First-principles data

IrCa$_{2}$Sr [Cmcm, no. 63], neutral antisite Sr on the Ca sublattice, 24-atom simulation cell, with respect to the elemental phases | PET-OMat-S (machine-learned potential) | formation enthalpy: 0.27 eV
Zr4Ti3N7 [P-1], neutral N vacancy (next to 6 Zr), 28-atom cell, from the pure elements | PBEsol | formation enthalpy: 3.43 eV
PtLa$_{8}$As$_{3}$Te$_{4}$ [R$\bar{3}$m, no. 166], neutral Te self-interstitial, 32-atom simulation cell, with respect to the elemental phases | PET-OMat-S (machine-learned potential) | formation enthalpy: -1.08 eV
Pd5Au2Cu [Pbam], neutral Cu vacancy, 32-atom cell, from the pure elements | optB88-vdW (remark: doubtful: it includes the strain energy of another functional's geometry) | formation enthalpy: 1.34 eV
AuPd$_{2}$RhBa$_{6}$ [R3, no. 146], neutral Pd vacancy (next to 6 Ba and 1 Rh), 30-atom simulation cell, with respect to the elemental phases | HSE06 (remark: doubtful: it includes the strain energy of another functional's geometry) | formation enthalpy: 0.91 eV
Sc2Rh4ZnGa [P4/mmm], neutral Rh-on-Ga antisite, 32-atom cell, from the pure elements | HSE06 (remark: doubtful: it includes the strain energy of another functional's geometry) | formation enthalpy: 3.48 eV
GaIn$_{3}$N$_{2}$As$_{2}$ [Cmm2, no. 35], neutral antisite As on the N sublattice, 32-atom simulation cell, with respect to the elemental phases | r²SCAN | formation enthalpy: -1.06 eV
SnGdO [P4/nmm, no. 129], neutral Gd vacancy, 24-atom simulation cell, with respect to the elemental phases | PBEsol | formation enthalpy: 6.18 eV
Mg2Sc3Pd3 [P63/mcm], neutral Pd-on-Sc antisite, 32-atom cell, from the pure elements | PBEsol | formation enthalpy: 0.47 eV
Nb$_{2}$AlScO$_{8}$ [Cm, no. 8], neutral O vacancy (site 8 of 8), 36-atom simulation cell, with respect to the elemental phases | r²SCAN | formation enthalpy: 6.20 eV
Au7Ag2 [P-31m], neutral Ag vacancy, 27-atom cell, Au-rich | HSE06 (remark: doubtful: it includes the strain energy of another functional's geometry) | formation enthalpy: 0.66 eV
Pd$_{5}$Te [Cmmm, no. 65], neutral Te vacancy, Pd-rich limit, 36-atom supercell | PBEsol | formation enthalpy: 1.45 eV
NbZr$_{3}$HfN$_{5}$ [I4mm, no. 107], neutral antisite Hf on the Zr sublattice (site 2 of 3), 50-atom simulation cell, with respect to the elemental phases | r2SCAN+SOC (remark: doubtful: it includes the strain energy of another functional's geometry) | formation enthalpy: 0.06 eV
Ta2NbVO10 [Amm2], neutral O vacancy (site 1 of 6), 28-atom cell, from the pure elements | HSE06 | formation enthalpy: 3.05 eV
InCuNi$_{4}$ [F$\bar{4}$3m, no. 216], neutral Ni vacancy, 24-atom simulation cell, with respect to the elemental phases | PBEsol (remark: doubtful) | formation enthalpy: 0.96 eV
AlIn$_{2}$Sc$_{3}$N$_{6}$ [P$\bar{3}$m1, no. 164], neutral In vacancy, 36-atom simulation cell, with respect to the elemental phases | SevenNet-0 (machine-learned potential) | formation enthalpy: 1.64 eV
PtTi$_{3}$C$_{2}$ [P6$_{3}$/mmc, no. 194], neutral Pt vacancy, 48-atom simulation cell, with respect to the elemental phases | PBEsol | formation enthalpy: 2.37 eV
In$_{3}$Na [Pm$\bar{3}$m, no. 221], neutral In vacancy, In-rich limit, 32-atom supercell | r²SCAN | formation enthalpy: 0.50 eV
In$_{6}$P$_{2}$As$_{3}$Sb [P2/m, no. 10], neutral As vacancy (site 1 of 2), 24-atom simulation cell, with respect to the elemental phases | HSE06 (remark: doubtful: it includes the strain energy of another functional's geometry) | formation enthalpy: 0.49 eV
HfRu2FeC [P4/mmm], neutral Hf-on-Ru antisite, 30-atom cell, from the pure elements | MACE-MPA-0 (machine-learned potential) | formation enthalpy: 0.14 eV
Ga$_{2}$AgSe$_{4}$ [P$\bar{4}$2m, no. 111], neutral Ga vacancy, 28-atom simulation cell, with respect to the elemental phases | HSE06 (remark: doubtful: it includes the strain energy of another functional's geometry) | formation enthalpy: 3.76 eV
AlGa$_{2}$In$_{3}$N$_{6}$ [P2, no. 3], neutral N vacancy (next to 2 Ga and 2 In), 24-atom simulation cell, with respect to the elemental phases | optPBE-vdW (remark: doubtful: it includes the strain energy of another functional's geometry) | formation enthalpy: 2.19 eV
PtSc$_{6}$Te$_{2}$ [P31m, no. 157], neutral Te vacancy, 27-atom simulation cell, with respect to the elemental phases | PBEsol | formation enthalpy: 4.23 eV
AlZnLa [C2/m, no. 12], neutral antisite Zn on the Al sublattice, 24-atom simulation cell, with respect to the elemental phases | PET-OMAD-S (machine-learned potential) | formation enthalpy: 0.10 eV